Computed values

| compound | case | functional | remark | binding energy E_b of the hafnium 4f7/2 level with respect to the vacuum level of the surface without adsorbates (calibrated to one measured line) [eV] |
|---|---|---|---|---|
| bare monoclinic HfO2(-111) | surface Hf atom (bonded to 5 O, and to 2 F of the adsorbate; 1.3 Å below the adsorbate-free surface's top heavy atom) beside reacted ClF3 (split into ClF (on O) and 2 × F (on Hf)), coverage 0.76 per nm² | PBEsol ΔSCF on r2SCAN+rVV10 geometries | its lab check passed, but had no case like this; its calibration, in a metal, may not carry over; other products may be lower; less sure for a transition metal in a compound | 21.50 |